{"formula": "a-InGaZnO (In:Ga:Zn = 3:2:1)", "case": "O atom (bonded to 3 In and 1 Ga; 3.71 Å from the defect) at an O vacancy holding one H (charge -1; as H on metal; the missing O was bonded to 1 In, 2 Ga and 1 Zn; nearest metals Ga at 1.8 Å, In at 1.9 Å, Ga at 2.3 Å, Zn at 2.3 Å and Ga at 3.5 Å)", "xc": "LAK on r²SCAN geometries", "remark": "such values missed their lab check; a learned potential made the glass; metals trap two of the electrons, and in HSE06 such forms are almost never as stable as charge +1; the sign means little, as η is near 1", "C_Q (e²qQ/h) of ¹⁷O [MHz]": 1.42}
{"formula": "a-InGaZnO (In:Ga:Zn = 2:3:1)", "case": "O atom (bonded to 1 In, 2 Ga and 1 Zn at 1.92 to 2.28 Å), melt-quench model no. 6, without defects", "xc": "HSE06 on r²SCAN geometries", "remark": "such values missed their lab check; a learned potential made the glass", "C_Q (e²qQ/h) of ¹⁷O [MHz]": 2.57}